Computed values

Calculations on monoclinic B5N3As2 (space group Cm) (under biaxial strain of -1% in the (001) plane) with GFN1-xTB (tight binding) yield a theoretical lowest direct bandgap of 2.440 eV.
With HSE06+D3, we obtain for triclinic C26H10F2N4S2 (space group P-1) (1 GPa) a theoretical lowest direct bandgap of 0.968 eV.
With HSE03, we obtain for cubic Rb3TaSe4 (space group I-43m) a theoretical lowest direct bandgap of 2.775 eV and an orientationally averaged effective hole mass (harmonic average) of 1.266 m0.
Calculations on tetragonal LiTaO3 (space group P4/mbm) with DFT (LDA) yield a theoretical lowest direct bandgap of 2.642 eV. In the lab, LiTaO3 (R3c) shows a smallest direct gap of 4.9 eV (298 K).
With DSH, we obtain for monoclinic MgZnBiSbN4 (space group Pc) (under biaxial strain of +1% in the (001) plane) a theoretical lowest direct bandgap of 2.364 eV and a median optical transition energy of 5.552 eV.
With GW (G0W0 from PBEsol), we obtain for monoclinic Mg2PbZnTe4 (space group Pm) (under uniaxial strain of +1.5% in the [100] direction) a theoretical lowest direct bandgap of 2.027 eV and a median optical transition energy of 4.772 eV.
With DD-r²SCANH, we obtain for monoclinic C7H8Se (space group P21) a theoretical lowest direct bandgap of 5.778 eV.
With SCAN0, we obtain for chloranil (C6Cl4O2) (under biaxial strain of +1.5% in the (001) plane) a theoretical lowest direct bandgap of 3.521 eV.
Calculations on rhombohedral Mg6S3Se2Te (space group R3m) with DFT-PBEsol yield a theoretical lowest direct bandgap of 1.282 eV.
Calculations on triclinic C17H10N5O8Se4 (space group P-1) with DFT (LDA) yield a theoretical lowest direct bandgap of 0.815 eV.
Calculations on trigonal ordered Cd0.5Zn0.5Se0.875Te0.125 (space group P3m1) with hybrid DFT (HSE06) yield a theoretical lowest direct bandgap of 0.749 eV.
Calculations on YCuSnS3 (space group P21/m) (+3% biaxial strain in the (001) plane) with DD-RSH-CAM+SOC yield a theoretical lowest direct bandgap of 2.419 eV.
With hybrid DFT (HSE06), we obtain for trigonal ordered HgPbS0.5Se1.5 (space group P3m1) a theoretical lowest direct bandgap of 0.898 eV.
Calculations on trigonal SnPt2S3Se3 (space group P3m1) (under biaxial strain of -1.6% in the (0001) plane) with rVV10 yield a theoretical lowest direct bandgap of 0.832 eV.
With r²SCAN0, we obtain for tetragonal PbZnTe2 (space group I-42d) a theoretical lowest direct bandgap of 2.548 eV.
Calculations on rhombohedral TiSn3S7Se (space group R3m) (under uniaxial strain of +2% in the [0001] direction) with B1WC yield a theoretical lowest direct bandgap of 1.445 eV.